Computed values

DFT-PBEsol run on Zn2CdMgO4 [R3m, No. 160], +2.25% (11-20) biaxial strain, out-of-plane dimension fixed finished: mean NN distance = 2.017 Å, minimum distance from Zn to its nearest neighbors = 1.985 Å, longest Zn bond length in the first coordination shell = 2.039 Å
PBE+D3(BJ) run on AgAsNF [R3m, No. 160], keeping the NaAsNF lattice finished: mean NN distance = 2.224 Å, mean distance d_avg of the 3 nearest atoms from the Ag site = 2.394 Å
DFT-PBEsol run on Cr4NbTa [F-43m, No. 216], +2% (001) biaxial strain, out-of-plane dimension fixed finished: mean NN distance = 2.584 Å, minimum distance from Nb to its nearest neighbors = 2.854 Å, longest Nb bond length in the first coordination shell = 3.010 Å
DFT-r2SCAN run on Li5In4 [P-3m1], +2.4% uniaxial strain along [11-20], other dimensions held (remark: doubtful: the cell may not be fully relaxed) finished: mean NN distance = 2.875 Å, minimum distance from In to its nearest neighbors = 2.843 Å